First-principles data

Nb6S8Sn (P-3); GFN1-xTB (tight binding); density of states within about 0.4 eV of the Fermi level 0.951 states/eV per atom
Ca2IrMg3 (P63/mmc), lanthanum-on-calcium substitution, 1 out of 12; HSE06; density of states within about 0.4 eV of the Fermi level 0.501 states/eV per atom
B11 AuTi, ruthenium-on-titanium substitution, 1 out of 16; r²SCAN+SOC; density of states within about 0.4 eV of the Fermi level 0.603 states/eV per atom
Cu9Zn2Ge (P4/mmm), neutral Cu vacancy (site 2 of 4), 48-atom cell; PBEsol; density of states within about 0.4 eV of the Fermi level 0.298 states/eV per atom
Rh4Sn3Sr2Zn (P-4m2), aluminum-on-tin substitution (5-fold site), 16.7% Al-doped; r2SCAN; density of states within about 0.4 eV of the Fermi level 0.428 states/eV per atom
MgP4V6 (P-6m2); HSE06; density of states within about 0.4 eV of the Fermi level 0.550 states/eV per atom
Mo2Te8TiW (P1); HSE03; density of states within about 0.4 eV of the Fermi level 0.369 states/eV per atom
LaNiO3 (R-3c); r2SCAN; density of states within about 0.4 eV of the Fermi level 0.120 states/eV per atom; spin polarisation near the Fermi level 89.58 %; largest spin moment on one atom 0.996 μB
molybdenum diphosphide (Cmc21), lithium-on-molybdenum substitution, 1 out of 12; PBEsol; density of states within about 0.4 eV of the Fermi level 0.208 states/eV per atom
Cu3P2Y (P-1); WC; density of states within about 0.4 eV of the Fermi level 0.243 states/eV per atom
Pt6WZn (P4/mmm), neutral vacant tungsten site, calculated in a cell of 32 atoms; r2SCAN; density of states within about 0.4 eV of the Fermi level 0.564 states/eV per atom
Al2Ta3W3 (Pmm2); r2SCAN; density of states within about 0.4 eV of the Fermi level 0.827 states/eV per atom
O6Sr3Ti2 (I4/mmm); HSE12s+SOC; density of states within about 0.4 eV of the Fermi level 0.140 states/eV per atom
ThSi2-type YSi2 (I41/amd), Ga substituting for Si, 1 in 36; PBEsol; density of states within about 0.4 eV of the Fermi level 0.423 states/eV per atom
CuGe2Ni5 (Pbam), silicon-on-germanium substitution, 1 out of 8; r2SCAN; density of states within about 0.4 eV of the Fermi level 0.488 states/eV per atom
Co4FeHf (F-43m), aluminum-on-cobalt substitution, 1 out of 16; HSE06 (remark: doubtful: the cell isn't fully relaxed); density of states within about 0.4 eV of the Fermi level 0.383 states/eV per atom; spin polarisation near the Fermi level -11.74 %; net spin moment of the cell 37.15 μB; largest spin moment on one atom 3.324 μB
Al3Hf3IrSi2 (P31m), antimony-on-silicon substitution, 1 out of 6; PBEsol; density of states within about 0.4 eV of the Fermi level 0.611 states/eV per atom
Al4CoTi (Amm2), neutral antisite aluminum on the cobalt sublattice, calculated in a cell of 36 atoms; optB88-vdW; density of states within about 0.4 eV of the Fermi level 0.529 states/eV per atom
In (I4/mmm), Au substituting for In, 1 in 32; HSE06; density of states within about 0.4 eV of the Fermi level 0.395 states/eV per atom
MgLa2Ni3Sb4 (P-4m2), neutral Ni-on-Sb antisite (site 3 of 3), 30-atom cell; LDA; density of states within about 0.4 eV of the Fermi level 0.481 states/eV per atom
As3GaIn4N2 (C2/m); LDA; density of states within about 0.4 eV of the Fermi level 0.362 states/eV per atom
Ag2AuCa4 (R-3m), neutral interstitial carbon atom, calculated in a cell of 28 atoms; vdW-DF3-opt2; density of states within about 0.4 eV of the Fermi level 0.633 states/eV per atom
In6P2As3Sb (P2/m); TPSS; density of states within about 0.4 eV of the Fermi level 0.467 states/eV per atom
Ba2MgIrO6 (Fm-3m), Li substituting for Mg, 1 in 4; mBEEF (remark: not the ground state); density of states within about 0.4 eV of the Fermi level 0.406 states/eV per atom; spin polarisation near the Fermi level 34.34 %; largest spin moment on one atom 1.204 μB
O4UY (I41/amd), tungsten-on-uranium substitution, 1 out of 4; PBEsol+SOC (remark: doubtful); density of states within about 0.4 eV of the Fermi level 0.673 states/eV per atom
NaOsO3 (Pnma), (100) surface, 10.7 Å film; vdW-DF-cx; density of states within about 0.4 eV of the Fermi level 0.421 states/eV per atom
CaGeZn (P63/mmc); LDA; density of states within about 0.4 eV of the Fermi level 0.250 states/eV per atom
orthorhombic lanthanum cuprate, cadmium-on-lanthanum substitution, 1 out of 8; PBEsol; density of states within about 0.4 eV of the Fermi level 0.189 states/eV per atom
niobium disulphide, arsenic-on-sulfur substitution in a sheet, 1 out of 24; HSE06; density of states within about 0.4 eV of the Fermi level 0.232 states/eV per atom
Cr3Si-type AlMo3, zinc-on-aluminum substitution, 1 out of 8; LDA; density of states within about 0.4 eV of the Fermi level 0.435 states/eV per atom
AgF6Pt (P-31c), oxygen-on-fluorine substitution, 2.78% O-doped; r²SCAN+SOC; density of states within about 0.4 eV of the Fermi level 0.575 states/eV per atom
VW2CN2 (P-6m2); BEEF-vdW; density of states within about 0.4 eV of the Fermi level 0.380 states/eV per atom